Computed values

With r2SCAN meta-GGA, we obtain for Ho4Sb3Te (Pmmm) a plasma energy ħω_p (r2SCAN) of 3.61 eV, a r2SCAN resistivity of a square wire of width 8 nm at 300 K of 38.1 μΩ-cm, a ρph(77 K) from Ziman's formula with r2SCAN of 3.89 μΩ-cm, a τ_Drude (300 K, r2SCAN) of 18.5 fs, a temperature coefficient of resistivity (TCR) due to electron-phonon scattering at 300 K, calculated with r2SCAN of 0.348 % per K and a ratio of the largest to the smallest principal resistivity calculated with r2SCAN of 1.04.
With the bands' velocities (r2SCAN, with PBEsol's spin-orbit correction), we obtain for Hf2Ge (I4/mcm) a plasma energy ħω_p (r2SCAN) of 3.74 eV.
Calculations on Sc2Cd3In3 (Pmmm) with r2SCAN meta-GGA yield a plasma energy ħω_p (r2SCAN) of 5.05 eV, a r2SCAN resistivity of a square wire of width 8 nm at 300 K of 29.5 μΩ-cm, a ρph(77 K) from Ziman's formula with r2SCAN of 2.44 μΩ-cm, a τ_Drude(300 K) of 14.2 fs, a temperature coefficient of resistivity (TCR) due to electron-phonon scattering at 300 K, calculated with r2SCAN of 0.353 % per K and a ratio of the largest to the smallest principal resistivity calculated with r2SCAN of 1.03.
Calculations on Ti5VC6 (C2/m) with r2SCAN meta-GGA yield a plasma energy ħω_p (r2SCAN) of 4.28 eV, a r2SCAN resistivity of a square wire of width 8 nm at 300 K of 40.2 μΩ-cm, a ρph(77 K) from Ziman's formula with r2SCAN of 1.27 μΩ-cm, a τ_Drude(300 K) of 12.5 fs, a temperature coefficient of resistivity (TCR) due to electron-phonon scattering at 300 K, calculated with r2SCAN of 0.494 % per K and a ratio of the largest to the smallest principal resistivity calculated with r2SCAN of 1.11.
With r2SCAN meta-GGA, we obtain for Ta6Si5 (Ibam) a plasma energy ħω_p (r2SCAN) of 2.70 eV, a r2SCAN resistivity of a square wire of width 8 nm at 300 K of 83.1 μΩ-cm, a ρph(77 K) from Ziman's formula with r2SCAN of 16.59 μΩ-cm, a τ_Drude (300 K, r2SCAN) of 6.9 fs, a temperature coefficient of resistivity (TCR) due to electron-phonon scattering at 300 K, calculated with r2SCAN of 0.363 % per K and a resistivity anisotropy ρ_max/ρ_min of 2.25.
Calculations on LuMgAg (P-62m) with the bands' velocities (r2SCAN, with PBEsol's spin-orbit correction) yield a plasma energy ħω_p (r2SCAN) of 4.42 eV.
With r2SCAN meta-GGA, we obtain for Y3Rh2Au3 (P-62m) a plasma energy ħω_p (r2SCAN) of 3.80 eV, a r2SCAN resistivity of a square wire of width 8 nm at 300 K of 34.6 μΩ-cm, a ρph(77 K) from Ziman's formula with r2SCAN of 5.97 μΩ-cm, a τ_Drude (300 K, r2SCAN) of 11.6 fs, a temperature coefficient of resistivity (TCR) due to electron-phonon scattering at 300 K, calculated with r2SCAN of 0.345 % per K and a ratio of the largest to the smallest principal resistivity calculated with r2SCAN of 1.44.
Calculations on AuI2 (C2/m) with the bands' velocities (r2SCAN, with PBEsol's spin-orbit correction) yield a plasma energy ħω_p (r2SCAN) of 3.19 eV.